Computed values

Sn_N in the outermost plane of the TiN(100) surface (Sn does not stay on-site when relaxed) was studied in RPBE on rescaled rev-vdW-DF2 geometries (remark: the same calculation in rev-vdW-DF2 missed its lab check on pure metals), where its substitution energy (Sn taken from solid α-Sn, N returned to gaseous NH3 minus 3/2 H2) equals 1.27 eV and its solute segregation energy (zero at the corresponding site 4.3 Å deep, negative where this site is more stable) equals -8.87 eV. Within BEEF-vdW on rescaled rev-vdW-DF2 geometries, Zr substituting for one Si atom at a depth of 5.1 Å in Si/Ti-terminated Ti₅Si₃(0001) (remark: the same calculation in rev-vdW-DF2 missed its lab check on pure metals) is found to have an E_f(Zr_Si) with respect to solid Zr and Si of 3.93 eV.